1. monoclinic zirconium dioxide, Ag-for-Zr substitution, charge 0, spin 1/2, about C1 symmetry, nucleus: Zr with 7 O at 2.08 to 2.18 Å, 2.08 Å from the atom with the most spin: r2SCAN on HSE06 geometries (remark: a lower, rearranged state exists) quadrupolar coupling constant of ⁹¹Zr -40.7 MHz, net spin within the atom's Voronoi cell -0.019 electrons